r²SCAN predicts that FeNiB (Ima2) (+2.4% uniaxial strain along [010]) has a total magnetic moment per atom of 0.90 Bohr magnetons per atom.